amorphous Ge30S37Sb33 / r2SCAN+rVV10 (remark: a learned potential made the glass; this method failed its lab check; its conductivities tend to be low) / Allen-Feldman thermal conductivity (600 K): 0.183 W/(m K)
amorphous O0.6Sc0.4, H_{i} defect, arithmetic mean over sites / HSE06 hybrid DFT (remark: this method failed its lab check; a learned potential made the glass) / effective correlation energy U (charge 0): -2.68 eV
amorphous Ga9Se91 / r2SCAN+rVV10 (remark: a learned potential made the glass; this method failed its lab check; its conductivities tend to be low) / Allen-Feldman thermal conductivity (600 K): 0.140 W/(m K)
amorphous Ge44Se35Te21 / r2SCAN+rVV10 (remark: a learned potential made the glass) / density: 4.976 g/cm³ / Young's modulus: 24.938 GPa / mean coordination: 2.850 / mean bond length: 2.558 Å / formation energy: -0.075 eV/atom
amorphous Ag5Sb32Se63 / r2SCAN+rVV10 (remark: a learned potential made the glass; this method failed its lab check; its conductivities tend to be low) / Allen-Feldman thermal conductivity (100 K): 0.158 W/(m K) / Allen-Feldman thermal conductivity (150 K): 0.168 W/(m K) / Allen-Feldman thermal conductivity (200 K): 0.171 W/(m K) / Allen-Feldman thermal conductivity (250 K): 0.173 W/(m K) / Allen-Feldman thermal conductivity (400 K): 0.175 W/(m K) / Allen-Feldman thermal conductivity (500 K): 0.176 W/(m K)
amorphous As22Ge39Te39 / r2SCAN+rVV10 (remark: a learned potential made the glass) / density: 5.33 g/cm³
amorphous Y0.43Hf0.24Zr0.23Al0.1O1.735 / r2SCAN meta-GGA (remark: a learned potential made the glass) / static dielectric constant: 20.920
amorphous O0.6667Te0.3333, Mo_{Te} defect / HSE06 hybrid DFT (remark: this method missed its lab check; a learned potential made the glass; only 2 of 6 sites gave a value) / standard deviation over sites of the vertical level above valence band (charge 0 to -1): 0.01 eV